Relaxed structures from a DFT study of an O vacancy near the interface of amorphous La2O3 on amorphous SiO2

They can include metastable forms and reference structures, such as a clean host or a free molecule. Learned potentials proposed many of the starting structures, and made any amorphous part.

A periodic cell (La36O123Si35), relaxed in HSE06:
194
Lattice="11 0 0 0 11 0 0 0 26.0342" pbc="T T T"
Si 1.316 3.925 0.016
La 4.994 10.478 0.212
O 5.68 8.062 0.322
O 1.004 8.19 0.344
La 1.404 0.903 0.469
La 8.787 2.976 0.744
O 7.499 10.703 0.69
O 10.04 0.412 0.833
O 2.704 3.413 0.75
O 0.115 3.289 0.891
La 10.32 6.484 0.874
O 3.061 10.494 1.117
La 2.821 6.941 1.36
O 8.787 4.944 2.163
O 0.896 6.099 2.529
O 9.544 8.225 2.548
La 7.307 8.924 2.518
O 5.409 10.447 2.569
O 8.585 2.038 2.83
O 1.354 0.974 2.913
La 6.552 5.335 2.903
O 4.179 5.691 2.917
La 10.112 0.065 3.286
La 2.89 3.74 3.271
O 2.735 8.209 3.358
La 6.398 1.383 3.545
La 3.086 10.517 3.482
La 9.747 3.875 4.149
O 6.438 7.431 4.09
La 0.272 7.554 4.164
O 4.072 2.164 4.302
O 7.987 10.258 4.35
O 6.993 4.042 4.589
O 1.104 3.658 4.789
O 0.509 9.84 4.759
O 10.204 1.65 5.034
La 4.036 7.097 4.954
O 3.636 4.918 5.617
O 10.078 5.71 5.598
La 1.382 1.556 5.698
O 6.426 1.397 5.828
O 3.072 10.684 5.982
O 1.825 7.322 6.059
La 7.367 8.546 6.125
La 5.352 3.43 6.196
La 8.581 0.952 6.517
La 1.463 5.103 6.733
O 5.23 8.157 6.876
La 1.374 9.435 6.999
O 8.772 3.044 7.589
O 1.48 2.745 7.702
La 8.815 5.527 7.699
O 7.374 10.284 7.667
La 4.861 10.556 7.716
O 10.54 10.867 7.652
O 8.732 7.812 7.81
O 6.299 4.898 8.073
O 4.991 2.004 8.303
O 10.929 5.228 8.576
O 2.79 9.948 8.673
O 2.925 5.403 8.829
La 4.859 6.768 9.034
La 7.032 2.913 9.235
La 10.572 2.873 9.235
La 9.284 9.676 9.166
La 3.157 2.95 9.371
O 5.167 9.134 9.818
O 8.925 1.339 10.018
O 8.612 4.462 10.118
La 1.176 6.108 10.415
O 0.037 8.443 10.504
O 1.172 3.703 10.738
O 2.647 1.233 10.911
La 2.913 9.835 10.877
O 6.149 6.568 11.093
O 3.202 7.265 11.125
O 8.483 9.799 11.426
O 6.533 2.402 11.543
O 4.173 3.803 11.512
La 6.377 8.833 11.689
La 8.042 5.329 12.084
La 8.546 1.141 12.189
Si 5.398 3.172 12.388
O 4.866 10.534 12.431
La 2.016 2.595 12.57
O 10.688 6.236 12.621
La 10.274 8.722 12.646
La 4.255 6.083 12.765
O 0.019 1.498 12.997
O 1.537 9.716 13.028
O 8.817 3.372 13.243
O 6.015 4.445 13.157
O 1.962 5.034 13.242
O 4.632 2.086 13.374
O 8.201 7.555 13.366
Si 4.742 0.483 13.702
Si 0.575 5.614 13.827
O 5.697 7.67 13.874
O 9.519 10.706 13.97
O 3.315 0.227 14.435
Si 10.599 0.806 14.412
Si 2.036 10.215 14.463
O 6.068 0.322 14.645
Si 7.14 7.717 14.59
Si 9.438 3.5 14.715
O 10.726 4.509 14.676
O 0.94 6.847 14.888
O 0.869 0.112 15.183
O 9.939 2.051 15.275
O 2.506 8.912 15.321
O 3.515 6.379 15.403
O 7.357 9.136 15.365
O 8.271 4.095 15.7
O 7.423 6.586 15.726
Si 2.216 7.385 15.714
Si 6.708 10.5 15.894
O 5.629 4.784 16.182
Si 7.232 5.133 16.379
Si 4.224 5.453 16.591
O 7.816 0.397 16.66
O 5.5 10.195 16.924
O 3.101 4.351 16.968
O 2.068 7.37 17.328
O 0.926 2.979 17.717
O 4.462 6.46 17.836
Si 8.287 1.143 18.005
O 7.557 5.136 17.982
O 9.889 1.366 18.075
O 7.54 2.567 18.193
Si 2.358 3.564 18.169
Si 3.305 7.468 18.384
O 3.883 8.947 18.528
Si 5.181 9.885 18.467
O 3.349 2.354 18.559
Si 10.726 2.583 18.734
O 9.711 3.833 18.945
Si 8.091 3.918 18.908
O 4.828 0.262 19.24
O 6.475 9.159 19.154
O 7.897 0.307 19.315
O 1.993 4.527 19.428
Si 3.744 1.332 19.741
O 2.814 6.972 19.811
Si 7.603 9.921 20.041
O 0.358 2.176 20.174
O 2.429 0.555 20.265
O 9.023 9.164 20.263
O 7.559 4.013 20.434
Si 2.529 5.569 20.537
O 4.382 2.241 20.922
Si 1.073 1.006 21.038
O 3.914 4.917 21.056
O 0.03 10.79 21.084
O 0.342 8.205 21.222
Si 10.26 9.398 21.309
O 6.891 10.251 21.446
Si 4.367 3.578 21.817
O 1.525 5.952 21.758
Si 7.411 3.805 22.024
O 2.89 8.109 22.249
Si 1.367 7.506 22.27
O 5.832 3.821 22.427
O 1.539 1.536 22.492
O 7.99 2.375 22.557
O 8.103 5.015 22.813
O 9.579 9.451 22.761
Si 6.327 10.128 22.922
O 3.369 3.383 23.076
O 4.78 9.708 23.05
Si 3.902 8.403 23.459
O 6.369 0.563 23.674
Si 2.357 2.235 23.701
O 4.94 7.233 23.83
O 0.857 7.812 23.767
O 7.205 9.062 23.757
Si 8.785 8.72 23.934
Si 7.536 1.674 23.96
O 9.016 7.142 23.964
Si 8.321 5.698 24.264
O 1.274 3.023 24.63
O 8.77 0.885 24.673
O 3.321 1.44 24.718
O 3.077 8.709 24.827
O 1 10.364 24.792
O 6.962 2.746 24.993
O 6.91 6.018 25.012
Si 1.383 8.85 24.97
O 9.231 4.907 25.285
Si 5.535 6.831 25.313
O 9.245 9.306 25.364
La 4.747 3.47 25.53
O 1.314 5.495 25.872
O 4.547 5.72 25.944
Si 8.893 10.802 25.933

A periodic cell (La36O123Si35, charge +1, net moment 1 μB), relaxed in HSE06:
194
Lattice="11 0 0 0 11 0 0 0 26.0342" pbc="T T T"
La 5.072 10.394 0.14
Si 1.343 3.922 0.168
O 5.71 8.019 0.336
O 0.945 8.231 0.33
La 1.435 0.828 0.453
La 8.847 2.996 0.697
O 7.505 10.742 0.665
O 10.046 0.46 0.779
O 2.776 3.417 0.819
La 10.245 6.575 0.861
O 3.148 10.469 1.039
O 0.164 3.298 1.093
La 2.728 6.98 1.381
O 8.741 5.008 2.051
O 5.452 10.48 2.5
O 0.693 6.066 2.573
O 9.556 8.338 2.555
La 7.337 9.011 2.568
La 6.502 5.535 2.714
O 1.334 0.708 2.833
O 8.601 2.14 2.772
O 4.191 5.957 2.877
La 10.139 0.077 3.264
La 3.354 3.799 3.354
O 2.57 8.244 3.38
La 3.23 10.519 3.415
La 6.476 1.49 3.545
La 10.317 3.979 3.788
O 5.883 3.844 3.895
O 6.533 7.429 4.102
La 0.253 7.6 4.237
O 3.867 1.803 4.337
O 7.932 10.394 4.339
O 1.47 3.677 4.659
O 10.421 1.803 4.891
La 4.039 7.244 4.992
O 0.137 9.843 5.035
O 10.237 5.579 5.486
La 1.639 1.528 5.563
O 3.756 5.059 5.609
O 6.832 1.891 5.716
O 3.062 10.457 5.988
O 1.839 7.341 6.109
La 7.506 8.573 6.171
La 5.401 3.542 6.307
La 8.816 1.01 6.382
La 1.594 5.069 6.723
O 5.352 8.175 6.878
La 1.319 9.431 7.093
O 1.75 2.696 7.577
O 7.504 10.379 7.569
O 9.013 2.983 7.698
La 8.994 5.498 7.763
O 8.95 7.865 7.796
La 4.877 10.401 7.821
O 10.662 0.205 7.911
O 6.477 4.879 7.899
O 5.122 1.976 8.263
O 0.079 5.16 8.562
O 2.854 9.767 8.714
O 3.054 5.286 8.834
La 10.815 2.488 9.085
La 4.928 6.757 9.081
La 7.213 2.857 9.23
La 9.3 9.817 9.243
La 3.293 2.851 9.378
O 5.373 9.031 9.721
O 8.995 1.335 10.122
O 8.491 4.626 10.087
La 1.27 5.888 10.435
O 0.182 8.831 10.589
O 1.227 3.597 10.683
O 2.538 1.147 10.842
La 2.589 9.736 10.931
O 3.199 7.227 11.115
O 6.097 6.559 11.151
O 6.535 2.384 11.52
O 4.156 3.762 11.515
O 8.447 9.812 11.462
La 6.325 8.85 11.735
La 8.023 5.348 12.107
La 8.55 1.161 12.284
Si 5.395 3.137 12.377
O 4.707 10.455 12.434
La 2.02 2.54 12.551
O 10.64 6.251 12.574
La 10.24 8.759 12.705
La 4.255 6.061 12.793
O 0.033 1.5 13.083
O 1.458 9.727 13.15
O 5.992 4.405 13.166
O 1.89 5.018 13.16
O 4.615 2.029 13.331
O 8.792 3.379 13.276
O 8.153 7.582 13.395
Si 4.678 0.43 13.692
Si 0.527 5.627 13.783
O 5.652 7.66 13.916
O 9.514 10.72 14.043
O 3.272 0.248 14.488
Si 10.595 0.822 14.499
O 6.031 0.254 14.597
Si 7.098 7.717 14.627
Si 2.001 10.229 14.568
Si 9.411 3.524 14.749
O 10.68 4.558 14.678
O 0.924 6.875 14.817
O 0.845 0.127 15.302
O 9.92 2.083 15.323
O 3.459 6.345 15.4
O 2.499 8.912 15.385
O 7.31 9.121 15.429
O 8.238 4.098 15.738
O 7.387 6.576 15.747
Si 2.175 7.372 15.707
Si 6.653 10.502 15.903
O 5.578 4.774 16.18
Si 7.179 5.127 16.398
O 7.753 0.433 16.642
Si 4.168 5.428 16.597
O 5.442 10.254 16.945
O 3.056 4.312 16.973
O 1.996 7.323 17.317
O 0.824 3.021 17.727
O 4.394 6.44 17.839
Si 8.206 1.154 18.008
O 7.467 5.138 18.008
O 9.804 1.387 18.097
O 7.445 2.567 18.218
Si 2.28 3.553 18.17
Si 3.237 7.459 18.365
O 3.811 8.943 18.483
Si 5.102 9.894 18.473
O 3.228 2.313 18.578
Si 10.634 2.61 18.751
Si 7.984 3.919 18.936
O 9.603 3.84 19.001
O 6.389 9.152 19.162
O 4.727 0.242 19.291
O 7.81 0.294 19.302
O 1.951 4.527 19.428
Si 3.648 1.325 19.777
O 2.745 6.992 19.804
Si 7.537 9.905 20.03
O 0.288 2.204 20.18
O 8.967 9.162 20.248
O 2.349 0.566 20.363
O 7.407 4.011 20.454
Si 2.47 5.586 20.522
O 4.291 2.268 20.939
Si 0.97 1.042 21.073
O 3.864 4.956 21.059
O 10.925 10.828 21.11
O 0.322 8.247 21.21
Si 10.202 9.407 21.295
O 6.846 10.224 21.455
O 1.453 5.954 21.737
Si 4.267 3.608 21.822
Si 7.296 3.817 22.044
Si 1.323 7.506 22.251
O 2.869 8.06 22.26
O 1.378 1.618 22.535
O 5.717 3.817 22.507
O 7.886 2.396 22.582
O 9.52 9.418 22.747
O 8.005 5.032 22.811
Si 6.284 10.104 22.926
O 3.236 3.458 23.076
O 4.746 9.661 23.093
Si 3.88 8.336 23.47
O 6.311 0.541 23.687
Si 2.238 2.291 23.719
O 4.937 7.177 23.849
O 0.81 7.793 23.754
O 7.164 9.065 23.795
Si 8.747 8.716 23.942
Si 7.472 1.66 23.972
O 8.961 7.137 24.009
Si 8.297 5.675 24.266
O 8.745 0.892 24.63
O 3.273 1.497 24.667
O 1.035 10.354 24.732
O 1.224 3.038 24.763
O 3.05 8.612 24.841
Si 1.361 8.831 24.939
O 6.886 2.687 25.056
O 6.897 5.943 25.07
O 9.257 4.874 25.23
La 4.665 3.485 25.339
Si 5.529 6.788 25.336
O 9.242 9.321 25.354
Si 8.896 10.825 25.903
O 1.31 5.489 25.984
O 4.541 5.689 25.991

A periodic cell (La36O123Si35, charge -1, net moment 1 μB), relaxed in HSE06:
194
Lattice="11 0 0 0 11 0 0 0 26.0342" pbc="T T T"
Si 1.252 3.96 0.171
O 5.714 8.086 0.247
La 4.929 10.519 0.163
O 0.961 8.208 0.332
La 1.337 0.861 0.458
O 7.413 10.809 0.684
O 9.959 0.468 0.809
La 8.687 3.056 0.776
O 2.686 3.578 0.883
La 10.183 6.607 0.904
O 0.066 3.279 1.041
O 3.003 10.428 1.051
La 2.691 6.856 1.423
O 8.738 5.05 2.15
La 7.233 8.983 2.497
O 5.34 10.404 2.519
O 0.625 6.03 2.624
O 9.53 8.363 2.621
O 1.217 0.763 2.786
O 8.493 2.131 2.838
O 4.213 5.893 2.918
La 6.568 5.415 3.064
La 10.062 0.076 3.259
La 3.34 3.727 3.383
O 2.486 8.15 3.389
La 3.074 10.462 3.413
La 6.354 1.395 3.529
La 10.278 4.003 3.833
O 5.695 3.642 3.974
O 6.392 7.585 4.101
La 0.26 7.601 4.261
O 7.917 10.349 4.34
O 3.63 1.668 4.408
O 1.434 3.626 4.703
O 10.329 1.802 4.912
La 4.019 7.309 5.038
O 0.417 9.951 4.968
O 10.391 5.583 5.545
La 1.519 1.503 5.561
O 3.781 5.066 5.689
O 6.583 1.67 5.776
O 3.36 9.994 5.902
La 7.469 8.494 6.114
O 1.835 7.338 6.196
La 5.461 3.584 6.344
La 8.668 1.019 6.358
La 1.606 5.038 6.717
O 5.404 8.028 7.009
La 1.433 9.456 7.046
O 1.698 2.656 7.595
O 7.508 10.306 7.595
O 8.87 2.999 7.66
La 8.978 5.49 7.674
O 9.014 7.841 7.713
La 4.935 10.425 7.728
O 10.607 0.226 7.808
O 6.381 4.873 8.149
O 5.143 1.951 8.329
O 0.044 5.068 8.548
O 2.806 10.329 8.647
O 3.029 5.222 8.864
La 10.74 2.551 9.027
La 4.934 6.643 9.035
La 9.364 9.79 9.13
La 7.161 2.888 9.29
La 3.253 2.709 9.372
O 5.105 9.085 9.788
O 9.001 1.333 10.1
O 8.565 4.595 10.139
La 1.284 5.828 10.397
O 0.236 8.759 10.488
O 1.216 3.521 10.688
La 2.788 9.759 10.83
O 2.675 1.127 11.015
O 6.146 6.571 11.139
O 3.194 7.168 11.093
O 8.493 9.777 11.375
O 4.192 3.743 11.507
O 6.555 2.337 11.579
La 6.362 8.845 11.656
La 8.069 5.346 12.105
La 8.582 1.125 12.235
Si 5.413 3.127 12.397
O 4.817 10.468 12.444
La 2.035 2.539 12.584
O 10.668 6.237 12.59
La 10.319 8.745 12.581
La 4.289 6.062 12.742
O 0.041 1.454 13.047
O 1.551 9.694 13.072
O 6.02 4.406 13.165
O 1.935 5.019 13.154
O 8.83 3.346 13.26
O 4.637 2.045 13.385
O 8.21 7.617 13.365
Si 4.73 0.437 13.698
Si 0.568 5.605 13.781
O 5.699 7.683 13.871
O 9.54 10.664 14.01
O 3.326 0.205 14.485
Si 10.617 0.767 14.457
Si 2.053 10.188 14.503
O 6.073 0.276 14.625
Si 7.144 7.732 14.581
Si 9.46 3.479 14.722
O 10.743 4.499 14.658
O 0.958 6.824 14.849
O 0.882 0.072 15.24
O 9.961 2.034 15.302
O 2.533 8.876 15.345
O 3.516 6.324 15.395
O 7.332 9.109 15.442
O 8.3 4.079 15.718
O 7.431 6.558 15.679
Si 2.224 7.343 15.697
Si 6.703 10.504 15.906
O 5.641 4.755 16.184
Si 7.244 5.122 16.361
O 7.823 0.429 16.627
Si 4.23 5.413 16.589
O 3.116 4.301 16.98
O 5.505 10.278 16.97
O 2.058 7.31 17.311
O 0.907 2.962 17.733
O 4.458 6.431 17.828
Si 8.262 1.166 17.986
O 7.559 5.161 17.968
O 9.863 1.37 18.11
O 7.525 2.595 18.176
Si 2.337 3.556 18.184
Si 3.299 7.445 18.359
O 3.864 8.933 18.466
Si 5.142 9.9 18.485
O 3.304 2.35 18.637
Si 10.702 2.592 18.757
O 9.694 3.849 18.95
Si 8.073 3.942 18.901
O 6.423 9.163 19.19
O 4.742 0.236 19.307
O 7.818 0.325 19.273
O 1.943 4.561 19.399
Si 3.682 1.325 19.822
O 2.815 6.981 19.799
Si 7.556 9.958 20.044
O 0.319 2.206 20.207
O 8.985 9.226 20.272
O 2.363 0.57 20.364
O 7.523 4.04 20.419
Si 2.483 5.587 20.522
O 4.327 2.232 21.002
Si 1.01 1.057 21.122
O 3.845 4.904 21.054
O 0.288 8.253 21.216
O 10.956 10.849 21.188
Si 10.201 9.438 21.349
O 6.862 10.331 21.443
O 1.461 5.981 21.719
Si 4.312 3.598 21.859
Si 7.368 3.84 22.013
O 2.827 8.139 22.205
Si 1.311 7.53 22.253
O 5.789 3.873 22.416
O 7.929 2.405 22.542
O 1.461 1.645 22.559
O 8.085 5.038 22.798
O 9.505 9.425 22.789
Si 6.245 10.202 22.898
O 4.7 9.768 22.966
O 3.326 3.447 23.135
Si 3.848 8.451 23.406
O 6.268 0.635 23.649
Si 2.306 2.31 23.779
O 4.909 7.303 23.762
O 0.811 7.793 23.757
O 7.109 9.148 23.756
Si 7.464 1.713 23.949
O 8.849 7.177 24.035
Si 8.67 8.757 23.968
Si 8.207 5.698 24.278
O 8.695 0.892 24.622
O 0.916 10.352 24.749
O 3.274 1.479 24.754
O 1.249 3.071 24.761
O 3.026 8.748 24.77
O 6.733 5.91 24.937
O 6.911 2.783 24.99
Si 1.34 8.851 24.954
O 9.137 4.951 25.309
Si 5.441 6.863 25.267
O 9.134 9.342 25.397
La 4.716 3.561 25.577
O 4.356 5.828 25.861
Si 8.804 10.863 25.925
O 1.143 5.52 25.974

A periodic cell (La36O123Si35, charge -2), relaxed in HSE06:
194
Lattice="11 0 0 0 11 0 0 0 26.0342" pbc="T T T"
Si 1.233 3.954 0.136
La 4.93 10.567 0.149
O 5.704 8.126 0.196
O 0.964 8.2 0.322
La 1.311 0.865 0.456
O 7.404 10.802 0.633
O 9.945 0.45 0.807
La 8.664 3.023 0.813
O 2.677 3.585 0.835
La 10.166 6.585 0.921
O 0.061 3.248 1.002
O 2.992 10.454 1.015
La 2.674 6.826 1.433
O 8.749 5.002 2.161
La 7.218 8.989 2.459
O 5.326 10.418 2.479
O 0.632 6.018 2.608
O 9.492 8.306 2.588
O 1.196 0.724 2.771
O 8.508 2.094 2.866
O 4.213 5.888 2.927
La 6.64 5.426 3.161
La 10.041 0.068 3.283
La 3.378 3.707 3.335
O 2.484 8.14 3.383
La 3.07 10.453 3.371
La 6.311 1.392 3.551
La 10.28 3.975 3.885
O 5.681 3.635 3.986
O 6.337 7.636 4.057
O 3.664 1.629 4.263
La 0.251 7.581 4.27
O 7.886 10.334 4.326
O 1.481 3.612 4.691
O 10.364 1.783 4.947
La 4.027 7.251 4.999
O 0.311 9.884 4.967
La 1.588 1.492 5.554
O 10.492 5.567 5.572
O 3.824 5.064 5.732
O 6.548 1.645 5.819
O 3.185 10.294 5.948
La 7.423 8.498 6.077
O 1.856 7.353 6.173
La 5.586 3.672 6.335
La 8.656 1.024 6.367
La 1.626 5.041 6.708
O 5.334 8.124 6.967
La 1.384 9.457 7.06
O 1.711 2.649 7.611
La 8.976 5.502 7.619
O 7.504 10.317 7.616
O 8.846 2.993 7.678
O 8.985 7.837 7.702
La 4.913 10.484 7.733
O 10.589 0.188 7.841
O 6.343 4.904 8.276
O 5.149 1.929 8.404
O 0.052 5.075 8.532
O 2.815 10.125 8.693
O 3.014 5.299 8.894
La 10.744 2.583 9.037
La 4.934 6.697 9.029
La 9.317 9.765 9.118
La 7.161 2.892 9.318
La 3.285 2.825 9.357
O 5.176 9.111 9.819
O 9.022 1.346 10.128
O 8.606 4.57 10.179
La 1.23 5.916 10.371
O 0.188 8.595 10.513
O 1.211 3.579 10.691
La 2.844 9.758 10.865
O 2.677 1.163 10.952
O 3.195 7.217 11.133
O 6.146 6.584 11.167
O 8.509 9.783 11.404
O 4.212 3.759 11.538
O 6.571 2.343 11.621
La 6.382 8.851 11.683
La 8.079 5.339 12.108
La 8.604 1.129 12.245
Si 5.428 3.137 12.43
La 2.037 2.554 12.541
O 4.815 10.481 12.459
O 10.669 6.216 12.618
La 10.322 8.725 12.593
La 4.291 6.067 12.735
O 0.06 1.463 13.074
O 1.549 9.716 13.087
O 6.032 4.411 13.203
O 1.949 5.009 13.204
O 8.848 3.351 13.285
O 4.636 2.053 13.409
O 8.218 7.61 13.39
Si 4.734 0.447 13.714
Si 0.575 5.595 13.805
O 5.7 7.684 13.904
O 9.552 10.67 14.036
O 3.34 0.204 14.515
Si 10.63 0.772 14.478
Si 2.057 10.199 14.518
O 6.088 0.276 14.626
Si 7.149 7.727 14.599
Si 9.472 3.481 14.746
O 10.748 4.506 14.704
O 0.957 6.832 14.861
O 0.893 0.079 15.269
O 9.972 2.037 15.329
O 3.52 6.332 15.402
O 2.537 8.88 15.356
O 7.347 9.106 15.46
O 8.303 4.073 15.742
O 7.436 6.559 15.705
Si 2.226 7.348 15.7
Si 6.714 10.503 15.904
O 5.642 4.752 16.197
Si 7.245 5.119 16.372
O 7.828 0.433 16.628
Si 4.232 5.417 16.589
O 3.116 4.306 16.979
O 5.509 10.28 16.964
O 2.058 7.311 17.316
O 0.902 2.969 17.731
O 4.461 6.432 17.832
Si 8.266 1.165 17.986
O 7.556 5.159 17.982
O 9.866 1.369 18.114
O 7.526 2.59 18.184
Si 2.335 3.558 18.179
Si 3.3 7.446 18.357
O 3.865 8.934 18.461
Si 5.146 9.898 18.476
O 3.299 2.345 18.621
Si 10.704 2.592 18.758
Si 8.071 3.939 18.909
O 9.693 3.846 18.958
O 6.424 9.157 19.18
O 4.747 0.236 19.295
O 7.824 0.315 19.266
O 1.945 4.559 19.398
Si 3.683 1.321 19.806
O 2.816 6.983 19.796
Si 7.559 9.948 20.035
O 0.325 2.199 20.203
O 2.365 0.559 20.343
O 8.986 9.208 20.252
O 7.517 4.04 20.422
Si 2.494 5.586 20.517
O 4.331 2.23 20.978
O 3.866 4.907 21.026
Si 1.012 1.038 21.109
O 0.287 8.233 21.196
O 10.958 10.829 21.154
Si 10.203 9.419 21.33
O 6.869 10.328 21.431
O 1.475 5.976 21.718
Si 4.309 3.595 21.839
Si 7.362 3.829 22.016
Si 1.314 7.527 22.245
O 2.822 8.151 22.185
O 5.781 3.859 22.411
O 1.461 1.608 22.548
O 7.928 2.389 22.52
O 8.077 5.026 22.799
O 9.507 9.409 22.767
O 4.705 9.765 22.94
Si 6.253 10.191 22.888
O 3.288 3.45 23.081
Si 3.842 8.458 23.39
O 6.281 0.622 23.64
O 4.891 7.297 23.738
O 0.808 7.796 23.743
O 7.116 9.123 23.724
Si 2.3 2.306 23.758
Si 7.473 1.709 23.94
O 8.855 7.158 24.017
Si 8.675 8.738 23.951
Si 8.198 5.687 24.282
O 8.71 0.888 24.599
O 3.29 1.502 24.729
O 1.232 3.064 24.723
O 3.019 8.764 24.745
O 0.9 10.351 24.738
O 6.72 5.922 24.921
Si 1.335 8.852 24.949
O 6.916 2.792 24.96
O 9.111 4.934 25.319
Si 5.431 6.881 25.251
O 9.14 9.334 25.371
La 4.713 3.586 25.559
O 1.115 5.513 25.941
O 4.353 5.845 25.854
Si 8.806 10.854 25.902

A periodic cell (La36O123Si35), relaxed in HSE06:
194
Lattice="11 0 0 0 11 0 0 0 26.0342" pbc="T T T"
Si 1.286 3.952 0.165
La 5.057 10.494 0.189
O 5.739 8.06 0.322
O 0.936 8.234 0.331
La 1.436 0.858 0.466
La 8.749 3.014 0.712
O 7.515 10.763 0.702
O 10.049 0.471 0.781
O 2.709 3.487 0.85
La 10.219 6.583 0.865
O 0.099 3.322 1.076
O 3.115 10.44 1.058
La 2.709 6.96 1.385
O 8.734 5.033 2.087
O 5.437 10.467 2.548
O 0.672 6.067 2.586
O 9.56 8.364 2.583
La 7.315 8.999 2.569
O 1.333 0.762 2.844
O 8.607 2.136 2.815
La 6.5 5.478 2.779
O 4.175 5.942 2.901
La 10.13 0.083 3.252
La 3.359 3.772 3.34
O 2.543 8.23 3.384
La 3.204 10.506 3.428
La 6.46 1.504 3.525
La 10.313 3.967 3.764
O 5.9 3.851 4.034
O 6.499 7.468 4.131
La 0.248 7.605 4.234
O 7.96 10.367 4.366
O 3.819 1.826 4.464
O 1.456 3.659 4.659
O 10.404 1.798 4.906
La 4.026 7.251 5.001
O 0.248 9.89 5.005
O 10.226 5.564 5.494
La 1.611 1.52 5.551
O 3.732 5.077 5.643
O 6.759 1.823 5.757
O 3.176 10.298 5.947
O 1.817 7.337 6.141
La 7.476 8.554 6.169
La 5.316 3.477 6.316
La 8.769 0.997 6.36
La 1.58 5.053 6.706
O 5.352 8.097 6.953
La 1.349 9.45 7.063
O 1.744 2.679 7.577
O 7.496 10.347 7.602
O 8.978 2.981 7.679
La 8.984 5.474 7.73
O 8.947 7.839 7.77
La 4.866 10.406 7.794
O 10.636 0.205 7.874
O 6.422 4.839 7.948
O 5.104 1.915 8.309
O 0.054 5.114 8.555
O 2.779 10.083 8.701
O 3.041 5.254 8.843
La 4.929 6.673 9.038
La 10.785 2.5 9.054
La 7.187 2.844 9.215
La 9.331 9.794 9.2
La 3.265 2.781 9.398
O 5.161 9.037 9.774
O 8.995 1.327 10.107
O 8.5 4.603 10.084
La 1.262 5.861 10.421
O 0.182 8.75 10.541
O 1.217 3.557 10.689
La 2.717 9.726 10.895
O 2.614 1.138 10.95
O 6.115 6.549 11.123
O 3.176 7.183 11.114
O 8.456 9.789 11.416
O 6.539 2.374 11.519
O 4.163 3.758 11.515
La 6.336 8.827 11.687
La 8.035 5.331 12.087
La 8.55 1.139 12.253
Si 5.402 3.132 12.375
O 4.775 10.454 12.444
La 2.018 2.531 12.58
O 10.648 6.23 12.58
La 10.272 8.739 12.645
La 4.258 6.049 12.77
O 0.019 1.475 13.056
O 1.498 9.711 13.102
O 6.004 4.403 13.158
O 1.905 5.009 13.167
O 4.633 2.033 13.348
O 8.803 3.358 13.259
O 8.172 7.585 13.37
Si 4.707 0.432 13.695
Si 0.538 5.608 13.785
O 5.668 7.664 13.88
O 9.515 10.686 14.02
O 3.293 0.228 14.476
Si 10.592 0.791 14.47
Si 2.02 10.21 14.527
O 6.05 0.272 14.62
Si 7.112 7.717 14.595
Si 9.422 3.497 14.73
O 10.698 4.523 14.67
O 0.93 6.848 14.831
O 0.856 0.103 15.259
O 9.926 2.053 15.306
O 3.477 6.337 15.395
O 2.506 8.895 15.358
O 7.311 9.111 15.422
O 8.251 4.082 15.717
O 7.396 6.563 15.707
Si 2.189 7.359 15.7
Si 6.675 10.497 15.906
O 5.595 4.764 16.176
Si 7.198 5.12 16.373
O 7.787 0.414 16.647
Si 4.186 5.421 16.591
O 3.072 4.309 16.973
O 5.467 10.257 16.954
O 2.018 7.322 17.311
O 0.858 2.989 17.73
O 4.415 6.437 17.831
Si 8.229 1.153 18.006
O 7.504 5.144 17.98
O 9.829 1.373 18.11
O 7.479 2.575 18.195
Si 2.3 3.556 18.178
Si 3.259 7.455 18.361
O 3.831 8.938 18.474
Si 5.117 9.896 18.478
O 3.261 2.335 18.605
Si 10.662 2.6 18.756
Si 8.021 3.928 18.914
O 9.641 3.844 18.969
O 6.403 9.157 19.172
O 4.729 0.241 19.294
O 7.808 0.31 19.302
O 1.938 4.549 19.413
Si 3.661 1.328 19.798
O 2.77 6.991 19.8
Si 7.544 9.924 20.041
O 0.299 2.211 20.197
O 8.978 9.19 20.253
O 2.351 0.572 20.361
O 7.46 4.032 20.431
Si 2.474 5.589 20.522
O 4.307 2.251 20.966
O 3.858 4.934 21.043
Si 0.986 1.053 21.1
O 10.935 10.843 21.141
O 0.32 8.259 21.207
Si 10.206 9.422 21.313
O 6.849 10.249 21.457
O 1.459 5.973 21.732
Si 4.283 3.606 21.836
Si 7.327 3.825 22.022
Si 1.325 7.525 22.254
O 2.864 8.09 22.251
O 7.915 2.391 22.534
O 5.75 3.84 22.454
O 1.413 1.627 22.552
O 8.036 5.032 22.803
O 9.513 9.417 22.757
Si 6.271 10.141 22.927
O 3.254 3.465 23.082
O 4.728 9.709 23.064
Si 3.872 8.384 23.465
O 6.307 0.582 23.669
Si 2.264 2.316 23.746
O 4.938 7.237 23.835
O 0.804 7.813 23.751
O 7.149 9.101 23.792
Si 7.484 1.688 23.942
O 8.92 7.151 24.021
Si 8.723 8.731 23.953
Si 8.262 5.68 24.27
O 8.73 0.896 24.63
O 3.275 1.518 24.714
O 1.01 10.373 24.747
O 1.218 3.058 24.761
O 3.034 8.65 24.829
Si 1.35 8.851 24.947
O 6.922 2.759 24.981
O 6.841 5.935 25.033
O 9.216 4.899 25.256
Si 5.508 6.832 25.331
O 9.222 9.333 25.363
La 4.704 3.512 25.494
Si 8.89 10.842 25.913
O 1.235 5.518 25.969
O 4.481 5.764 25.973
